amorphous SiO2 with 4.1×10¹⁴ OH/cm², butyl(dimethylamino)dimethylsilane adsorbed, supercell area of 1.45 nm² by r2SCAN+rVV10 (remark: one patch of a glass that a learned potential made; the slab has a lower form) -> adsorption-induced dipole moment per cell, positive if its positive end points away from the surface 0.45 e Å, zero-point vibrational energy correction to E_ads 0.03 eV, harmonic-limit adsorption entropy at 250 °C, 1 bar -222 J/(mol K)